Computed values

In2NiSn3 in I4cm, without spin polarization by r2SCAN+rVV10 → density ρ 7.36 g/cm3, E_coh per atom 3.39 eV atom⁻¹, DOS at the Fermi level 0.368 per eV per atom
B6Co6CrMn4V in Pm by DFT (r2SCAN) → density ρ 7.35 g/cm3, energy above the convex hull of competing phases 12 meV per atom, E_coh per atom 5.20 eV atom⁻¹, DOS at the Fermi level 0.35 per eV per atom